Simulation summary

NiCl2(10-14) plus one NiCl2 unit, reaction Ni* + 2 Cl* + TMEDA(g) → NiCl2(TMEDA)(g) (TMEDA = tetramethylethylenediamine) at the added Ni atom (originally bonded to 4 Cl), surface unit cell of 1.44 nm² by ωB97M-V//r²SCAN+rVV10 (remark: not checked against measurements) => total reaction energy per atom removed -1.02 eV
gas-phase reaction SbH2(NMe2) → SbH + HNMe2 by transition-state theory on r²SCAN-D4//PBE0-D3(BJ) (remark: not checked against measurements; the products need a change of spin) => log10 k∞ (s⁻¹) at 200 °C -3.8, log10 k∞ (s⁻¹) at 300 °C -0.8, log10 k∞ (s⁻¹) at 400 °C 1.2
hydrogenated amorphous silicon carbonitride (SiCN:H) with 39% H (modelled as Si36N22C28H54), reaction Si-H + HCl → Si-Cl + H2 of one molecule with one Si-H bond, at one 1.5 Å bond picked for a low product, with the attacked Si bonded to 1 H, 1 N and 2 C, and the leaving H to 1 Si by transition-state theory on r²SCAN+rVV10 (remark: not checked against measurements; the glass is a bond-switching model; no tunnelling or back reaction) => log10 of the pre-exponential factor in s⁻¹ at 900 °C, including the zero-point contribution 11.5
gamma-InSe, H interstitial defect by HSE => H–In nearest-neighbour bond length for charge +1 1.85 Å
Ta at the coincidence-site interface formed by joining Cu(111) to Ru(0001), interfacial solute density of one atom per 0.72 nm², 13:12 surface cells in coincidence at 16.1°, ruthenium layer strained by -2.7% and -2.7% by RPBE (remark: the same calculation in r2SCAN missed its lab check; an idealized interface, with no sites tried inside the Ru; the conductor would break within itself first) => ΔW_sep per solute atom (Rice-Wang), solute on the Ru fracture surface, negative for embrittlement 0.78 eV
a free-standing (010) film of 6 cation layers cut from polar orthorhombic (Pca21) ZrO2, polar axis c, with 3 H2O taken up on each face per 27 Å² cell by r²SCAN+rVV10 (remark: not checked against measurements) => in-plane surface stress τ in the direction of the 5.08 Å cell vector (positive in tension) -1.08 N/m, surface stress perpendicular to the 5.08 Å cell edge (tensile positive) -0.70 N/m, shear surface stress abs(f_12) (axis 1 along the 5.08 Å lattice vector) 0.30 N/m
amorphous Ga-Zn mixed oxide with a molar Ga-to-Zn ratio of 1:1, O atom (bonded to 2 Ga and 2 Zn; 3.87 Å from the defect) at an O vacancy holding two H (charge +2; as one H on metal and a hydroxyl; the missing O was bonded to 2 Ga and 2 Zn; nearest metals Ga at 1.8 Å, Zn at 2.6 Å, Zn at 2.9 Å, Ga at 3.0 Å and Zn at 3.1 Å) by r²SCAN (remark: not checked against measurements; a learned potential made the glass; without the cell's charged background, about 0.2 eV higher per unit of positive charge; with the core hole its sign may differ) => ΔE_B(O 1s, initial state) with respect to the pristine-film O average 0.34 eV, ΔE_B(O 1s, initial state) with respect to the same site in the defect-free cell 0.05 eV
an adlayer of CH3 on Si-terminated hexagonal MoSi2(10-11), 1.07 nm² cell by optB88-vdW//rev-vdW-DF2 (remark: not checked against measurements; the surface itself rearranges; at best metastable in rev-vdW-DF2; may be far too high, as forms that rebuild the surface were set aside) => E_ads per adsorbate at 13.1 nm⁻² (average, negative = bound) -1.59 eV
solid Hf(C11H19O4)2(NEt2)2 (C11H19O4 has SMILES CC(C)(C)OC(=O)C=C([O-])OC(C)(C)C), P-1 molecular crystal, primitive cell of 4 formula units, disorder represented by an ordered model by PBE0-D4//rev-vdW-DF2 (remark: the same calculation in rev-vdW-DF2 missed its lab check on differences between like compounds) => electronic energy change on sublimation (no vibrational terms) 140.6 kJ/mol, subl. enthalpy (298 K, ΔE_static − 2RT approximation) 135.6 kJ/mol, change in D4 dispersion energy on sublimation (static, gas minus crystal) 159.8 kJ/mol
wurtzite AlN:Y with 8.33% cation substitution and Y columns running along the c axis, unstrained single-domain Al44Y4N48 supercell by HSE (remark: not checked against measurements) => elastic stiffness C11 361 GPa, elastic stiffness C12 142 GPa, elastic stiffness C13 111 GPa, elastic stiffness C33 351 GPa, elastic stiffness C44 109 GPa
amorphous In-Ga-Zn oxide (In:Ga:Zn = 2:1:2), O atom (bonded to 1 In and 3 Zn; 2.89 Å from the defect) at interstitial H (charge +1; as a hydroxyl; nearest metals In at 2.6 Å, In at 2.7 Å, Zn at 2.7 Å, Zn at 2.8 Å and Zn at 3.0 Å) by r²SCAN (remark: such values missed their lab check; a learned potential made the glass) => C_Q(¹⁷O) 1.42 MHz, EFG asymmetry parameter η 0.07
one Ti atom filling a single Al vacancy 2.2 Å beneath the Al/Rh-terminated (110) facet of RhAl by BEEF-vdW on rescaled rev-vdW-DF2 geometries (remark: the same calculation in rev-vdW-DF2 missed its lab check on pure metals) => Ti_Al defect formation energy with chemical potentials from solid Ti and solid Al 0.21 eV, segregation energy relative to the equivalent site 4.3 Å below the surface (negative if this site is favored) -0.21 eV
a-Ta2O5 with an OH site density of 4.7 sites/nm², reaction [C2H5O]* + Ru(EtCp)2 → EtCp* + [C2H5O]Ru(EtCp) (Ru(EtCp)2 = bis(ethylcyclopentadienyl)ruthenium) at a full inhibitor layer of ethanol (bound by EtOH + OH* → C2H5O* + H2O; 4.7 per nm²), 1.27 nm² surface unit cell by optB88-vdW//r²SCAN+rVV10 (remark: not checked against measurements; one patch of a glass that a learned potential made; the separated products may be too high; the slab has a lower form) => overall reaction energy, separated reactants to separated products 2.39 eV
initially clean Cu(111) after adsorption of 6.1 O atoms per nm², surface unit cell of 0.66 nm² by r²SCAN+rVV10 (remark: from a provisional projection) => baseline mean ICOHP per surviving Cu–Cu back bond, prior to modification, surface Cu that goes on to bond 1 added O -0.86 eV, back-bond strength as mean ICOHP after modification, intact Cu–Cu bonds of surface Cu bonded to 1 added O -0.74 eV
amorphous oxide with a metal composition of In:Ga:Zn = 2:3:1, In atom (neighbours O at 2.07, 2.10, 2.11, 2.12 and 2.20 Å; nearest metal Ga at 3.11 Å; 5.01 Å from the defect) at an O vacancy (charge +1; the missing O was bonded to 3 In; nearest metals In at 1.7 Å, In at 2.2 Å, In at 2.3 Å, Ga at 3.1 Å and Zn at 3.4 Å) by HSE06 on r²SCAN geometries (remark: not checked against measurements; a learned potential made the glass; this method's Ga and In couplings were 30 to 70% too small in two measured radicals; the isotropic part lacks core polarization; this form is never the stable one in HSE06) => isotropic hyperfine interaction with the indium-115 nucleus 129 MHz, ¹¹⁵In HFCC (smallest-magnitude principal component) 124 MHz, principal ¹¹⁵In hyperfine coupling constant of intermediate magnitude 125 MHz, ¹¹⁵In HFCC (largest-magnitude principal component) 137 MHz
an isolated pair of neutral Pd and Lu atoms, lowest electronic state found, relative to the separate atoms by scalar-relativistic r²SCAN (remark: not checked against measurements) => energy relative to the separated atoms at R = 0.8 Å 622.9 eV, energy relative to the separated atoms at R = 0.9 Å 364.9 eV, energy relative to the separated atoms at R = 1 Å 217.8 eV, energy relative to the separated atoms at R = 1.1 Å 132.2 eV, energy relative to the separated atoms at R = 1.2 Å 80.81 eV, energy relative to the separated atoms at R = 1.3 Å 49.14 eV
gaseous AlClF2, 10 Pa diluted in 100 Pa N2 by unimolecular rate theory on PBE0-D3(BJ) (remark: the same calculation in ωB97M-V missed its lab check on main-group rates) => log10 of the upper limit to the total single-step unimolecular decomposition rate in s⁻¹ at 100 °C -51.7, log10 of the upper limit to the total single-step unimolecular decomposition rate in s⁻¹ at 200 °C -38.1, log10 of the upper limit to the total single-step unimolecular decomposition rate in s⁻¹ at 300 °C -29.3, log10 of the upper limit to the total single-step unimolecular decomposition rate in s⁻¹ at 400 °C -23.1
amorphous InGaZnO4 cooled from the melt at 270 K/ps, In atom (bonded to 4 O at 2.04 to 2.08 Å), defect-free, melt-quenched sample 5 by LAK on r²SCAN geometries (remark: such values missed their lab check, which had only other elements; a learned potential made the glass) => quadrupole coupling constant C_Q of ¹¹⁵In -279 MHz
wurtzite CoO(0001) with 5.7 bridging OH per nm² (a model of cobalt's native oxide), reaction HfCl4 → HfCl3* + Cl* at a full inhibitor layer of acetic acid (bound by AcOH + OH* → C2H3O2* + H2O; 5.7 per nm²), less one molecule per cell,, 1.40 nm² cell by r²SCAN+rVV10 (remark: not checked against measurements; other bonds change too) => final-state energy with products adsorbed, relative to reactants at infinite separation -1.88 eV
the gas-phase dissociation Zr(vinyl)Cl3 → Zr(vinyl)Cl2 + Cl by PBE0-D3(BJ)//ωB97X-D3(BJ) (remark: not checked against measurements) => bond dissociation energy at 0 K 4.86 eV
elementary step CH3C(C)CH* + * → CH3C(C)C* + H* on Ir(111) by harmonic transition-state theory on r²SCAN+rVV10//rev-vdW-DF2 (remark: the same calculation in rev-vdW-DF2 missed its lab check on barriers) => log10 of the rate constant of the forward reaction in s⁻¹ at 200 °C 5.5, log10 of the rate constant of the forward reaction in s⁻¹ at 300 °C 6.9, log10 of the rate constant of the forward reaction in s⁻¹ at 400 °C 7.8, base-10 logarithm of the per-site reverse rate constant in s⁻¹ at 300 °C and unit coverages 8.4
Si [Fd-3m, no. 227], periodically ordered alloy containing 1 Be_Si per 16 Si lattice sites, cell formula Si15Be, SG F-43m, charge 0, tensile axis [111], other σ_ij = 0 by r²SCAN => shortest Si–Si bond length at peak stress among bonds present in the unstrained crystal 2.37 Å, maximum Si-Si distance at maximum stress among pairs that are neighbors at zero strain 2.78 Å, smallest silicon–beryllium separation at maximum stress between atoms that were neighbours at zero strain 2.37 Å, max. Si-Be interatomic distance at max. stress (zero-strain neighbor list) 2.55 Å
interstitial H near the a-Al2O3/a-InGa3Zn2O8 interface, d = 1.3 Å from interface 2 into a-InGa3Zn2O8, bonding: 1 O (q = +1), 1 Ga + 1 In (q = -1), E_F = VBM of a-InGa3Zn2O8, reference: molecular H2 by HISS (remark: one site in one model; not checked against measurements) => E^f (q = +1) -3.82 eV, E^f (q = 0) 2.44 eV
P42/nmc ZrO2 containing 6.25 cation% La, compensating O vacancies on 1.56% and further uncompensated O vacancies on 1.56% of the O sites, 0 GPa, Zr30La2O62 quasirandom supercell, single configuration by r²SCAN+rVV10 (remark: not checked against measurements) => smallest pseudocubic lattice constant 5.113 Å, intermediate pseudocubic lattice constant 5.121 Å, max(a_pc, b_pc, c_pc) 5.225 Å
HfO2 [Pca21], Mn on Hf's site by r²SCAN (remark: this charge state isn't settled) => Q_Bader(Mn), q = +3 2.13 e
the aqueous cleavage of the Si-O bond of Si(CH3)3-OSiH3 (a cluster model of a low-k organosilicate) by HF with H3O⁺, 3 further explicit waters, etchant at 1 mol/L, its parts already together, direct path with no adduct by PBE0-D3(BJ)/SMD//B3LYP-D4 (remark: this method missed its lab check) => Δ‡G at 25 °C (greatest increase from the reactants or any preceding local minimum) 86.4 kJ/mol, per-bond log10 TST rate (rate in s⁻¹) for 1 M preassociated etchant at T = 25 °C -2.4
PF/NiSi(010) (Ni/Si-terminated, axis convention b < a < c) by r²SCAN+rVV10//rev-vdW-DF2 (remark: the same calculation in rev-vdW-DF2 missed its lab check) => formation energy E_f with respect to gaseous HF, PH3 and H2 -1.86 eV
aqueous Ga(OH)2(H2O)-AsH2 + H2SO4 reaction (Ga–As cleavage, GaAs cluster model), explicit solvation by 3 extra waters, 1 molar etchant in preassociated form, bond from metal to entering group formed first by B3LYP-D4/C-PCM (remark: this method missed its lab check; the metal has fewer neighbors than in many solids, so may react far more easily than its film; the metal may hold too few waters; ωB97M-V's barriers on metals are below measured ones) => Gibbs energy change at 25 °C on going from the structure at the foot of the ωB97M-V barrier to the one at its top 73.1 kJ/mol
amorphous Si3N4 with 4.3 NH2 and 4.3 NH per 100 Å² of surface, pinacolborane adsorbed, 1.16 nm² surface unit cell by transition-state theory on ωB97M-V//r²SCAN+rVV10 (remark: not checked against measurements; one patch of a glass that a learned potential made; the slab has a lower form) => molecular desorption activation energy from the local Arrhenius slope at 250 °C 0.88 eV, log10 of the first-order rate constant for molecular desorption in s⁻¹ at 150 °C 7.8, log10 of the first-order rate constant for molecular desorption in s⁻¹ at 250 °C 9.9, log10 of the first-order rate constant for molecular desorption in s⁻¹ at 350 °C 11.2, log10 of the first-order rate constant for molecular desorption in s⁻¹ at 450 °C 12.2
the first transition state in the aqueous cleavage of the Sn-O bond of Sn(OH)3-OSn(OH)3 (a cluster model of SnO2) by HF, 4 further explicit waters, etchant at 1 mol/L, a path on which the metal first binds the new group; at this point: Sn-F forms and H transfer by ωB97M-V/SMD//B3LYP-D4 => Wiberg bond index (WBI) for the Sn-O bond to the departing group 0.39, central Sn atomic charge (IAO) 1.98 e, IAO charge on the leaving O -0.85 e
a-As2Se3, reaction As-Se + H2O → As-OH + H-Se of one molecule with one As-Se bond, representative scissile bond of 2.5 Å, attacked As center 3-fold coordinated by Se, departing Se 2-fold by As with a bond angle of 88° by PBE0-D3(BJ) on r²SCAN+rVV10 geometries (remark: barely checked against measurements; a learned potential made the glass; probably about 0.2 eV too low, to judge by coupled cluster on molecules; the attacked bond doesn't fully break) => saddle-point energy (isolated molecule + pristine glass taken as zero) 1.43 eV, transition-state energy above the molecule's lowest state beside the bond 1.34 eV
Ge [Fd-3m], under a constant hydrostatic tension of 2 GPa, in tension along [100], other stresses relaxed, stress and strain counted from the hydrostatic state by RPBE => true stress in tension at 30% strain 11.7 GPa, true stress in tension at 32.5% strain 11.3 GPa